{"formula": "bilayer of MoSiGeN4 (N-Ge-N-Mo-N-Si-N from the bottom) on MoSi2N4 in AbBcBbA AcCbCcA stacking", "case": "site order bottom to top, uppercase = anion, coherently strained layers", "xc": "LDA", "remark": "not checked against measurements", "stacking energy relative to AbBcBbA BaAcAaB [meV per unit cell]": 62.33, "interlayer distance between facing atomic planes [Å]": 3.552, "dipole potential step (upper vacuum relative to lower vacuum) [mV]": 556.1}
{"formula": "bilayer of WSiGeN4 (N-Ge-N-W-N-Si-N from the bottom) on WSi2N4 in AbBcBbA AcCbCcA stacking", "case": "site order bottom to top, uppercase = anion, coherently strained layers", "xc": "r²SCAN+rVV10", "remark": "not checked against measurements", "stacking energy relative to AbBcBbA BaAcAaB [meV per unit cell]": 85.86, "interlayer distance between facing atomic planes [Å]": 3.440, "dipole potential step (upper vacuum relative to lower vacuum) [mV]": 545.5}